Formula & System & Theory & Remark & Result \\
\hline
methylated a-SiO2 slab modeling SiOCH, bearing 2.8 Si-CH3 groups and 1.4 OH groups per nm² & reaction [C2H3O2]* + HfCl4 → Cl* + [C2H3O2]HfCl3 at a full inhibitor layer of acetic acid (bound by AcOH + OH* → C2H3O2* + H2O; 0.7 per nm²), 1.45 nm² cell & HSE06-D3(BJ)//r2SCAN+rVV10 & not checked against measurements; one patch of a glass that a learned potential made; the slab may have a lower form & TS energy relative to separated reactants 0.15 eV; activation barrier from the adsorbed state 1.30 eV; reaction energy before product desorption, relative to the separated reactants -0.56 eV; E(separated products) − E(separated reactants) 0.03 eV \\
amorphous Si3N4 film surface with NH2 and NH site densities of 4.3 and 4.3 nm⁻², respectively & reaction [C5H9O2]* + Hf(NMe2)4 → NMe2* + [C5H9O2]Hf(NMe2)3 (Hf(NMe2)4 = tetrakis(dimethylamido)hafnium) at a full inhibitor layer of pivalic acid (bound by tBuCOOH + NH2* → C5H9O2* + NH3; 3.4 per nm²), 1.16 nm² cell & optB88-vdW//r2SCAN+rVV10 & not checked against measurements; from a constrained structure, not a true saddle; its edge-sharing tetrahedra may be unusually reactive; one patch of a glass that a learned potential made; other bonds change too; the slab has a lower form & TS energy relative to separated reactants 4.88 eV; activation barrier from the adsorbed state 5.77 eV \\
amorphous Al2O3 with 7.2 OH/nm² & reaction [C5H7O2]* + Mo(CO)6 → [C5H7O2]Mo(CO)5* + CO at a full inhibitor layer of acetylacetone (enol) (bound by Hacac + OH* → C5H7O2* + H2O; 3.6 per nm²), less one molecule per cell,, 1.11 nm² cell & HSE06-D3(BJ)//r2SCAN+rVV10 & not checked against measurements; one patch of a glass that a learned potential made; the slab has a lower form & TS energy relative to separated reactants 0.76 eV; activation barrier from the adsorbed state 1.29 eV; reaction energy before product desorption, relative to the separated reactants 0.27 eV; E(separated products) − E(separated reactants) 0.39 eV \\
bare W(110) & reaction HfCp(NMe2)3 → C11H22HfN3* + H* (by C-H scission; HfCp(NMe2)3 = (cyclopentadienyl)tris(dimethylamido)hafnium) at a full inhibitor layer of trimethoxy(propyl)silane (bound by Si(nPr)(OMe)3 → SiC5H13O2* + CH2O* + ½ H2; 2.0 per nm²), 1.48 nm² cell & rev-vdW-DF2//r2SCAN+rVV10 & not checked against measurements; the inhibitors move aside, over an unknown barrier & TS energy relative to separated reactants 0.98 eV; activation barrier from the adsorbed state 1.80 eV; ΔETS = ETS(with inhibitor) − ETS(without inhibitor), best site on each surface 3.65 eV \\
clean (0001) facet of Ru & reaction Ru(chd)(CO)3 → Ru(chd)(CO)2* + CO* (Ru(chd)(CO)3 = tricarbonyl(1,3-cyclohexadiene)ruthenium) at a full inhibitor layer of pyridine (bound by pyridine → pyridine*; 2.5 per nm²), 1.57 nm² cell & optB88-vdW//r2SCAN+rVV10 & not checked against measurements; the inhibitors move aside, over an unknown barrier; the top may be a constrained point on the way into the layer & TS energy relative to separated reactants 0.70 eV; ΔETS = ETS(with inhibitor) − ETS(without inhibitor), best site on each surface 3.92 eV \\
amorphous HfO2 with 6.7 OH/nm² & reaction O-H* + Hf(MeCp)2Me(OMe) → O-Hf(MeCp)2(OMe)* + CH4 (Hf(MeCp)2Me(OMe) = methoxo(methyl)bis(methylcyclopentadienyl)hafnium) at a full inhibitor layer of butylphosphonic acid (bound by BuPO3H2 + OH* → PC4H10O3* + H2O; 3.3 per nm²), less one molecule per cell,, 1.19 nm² cell & HSE06-D3(BJ)//r2SCAN+rVV10 & not checked against measurements; an unconfirmed saddle; one patch of a glass that a learned potential made & TS energy relative to separated reactants -0.36 eV; activation barrier from the adsorbed state 0.92 eV; ΔETS = ETS(with inhibitor) − ETS(without inhibitor), best site on each surface 0.31 eV \\